- amorphous SiO₂ bearing 4.1 silicon-bound CH₃ groups per square nanometer, surface O atom (bonded to Si, and to Ga of the adsorbate; 0.5 Å below the adsorbate-free surface's top heavy atom) beside reacted GaMe3 (split into C2H6Ga (on O) and CH3 (on Si)), coverage 0.69 per nm²: r2SCAN ΔSCF on r2SCAN+rVV10 geometries (remark: its lab check passed, but had no case like this; one small patch, and a learned potential made the glass; other products may be lower) core-level O 1s binding energy (from the vacuum level of the adsorbate-free surface, calibrated to one measured line) 535.96 eV, core-level O 1s binding-energy shift (relative to the substrate's own line) -1.37 eV, initial-state part of the O 1s shift (relative to the substrate's own line) -0.93 eV, final-state (screening) part of the O 1s shift (relative to the substrate's own line) -0.44 eV
- pristine (-111) facet of m-HfO₂, O atom (bonded to C, and to Hf of the surface; one of 2 alike) of intact adsorbed CO2, coverage 0.76 per nm²: HSE06 ΔSCF on r2SCAN+rVV10 geometries (remark: its lab check passed, but had no case like this) core-level O 1s binding energy (from the vacuum level of the adsorbate-free surface, calibrated to one measured line) 536.73 eV, core-level O 1s binding-energy shift (relative to the substrate's own line) 1.25 eV
- amorphous Al₂O₃ surface at a coverage of 7.2 OH per nm², surface O atom (bonded to 3 Al, and to Hf of the adsorbate; 1.8 Å below the adsorbate-free surface's top heavy atom) beside intact adsorbed HfF4, coverage 0.90 per nm²: r2SCAN ΔSCF on r2SCAN+rVV10 geometries (remark: its lab check passed, but had no case like this; one small patch, and a learned potential made the glass; the surface is metastable, as it has a lower form; a bond of the surface opens) core-level O 1s binding energy (from the vacuum level of the adsorbate-free surface, calibrated to one measured line) 536.02 eV, core-level O 1s binding-energy shift (relative to the substrate's own line) -0.01 eV, initial-state part of the O 1s shift (relative to the substrate's own line) -0.05 eV, final-state (screening) part of the O 1s shift (relative to the substrate's own line) 0.04 eV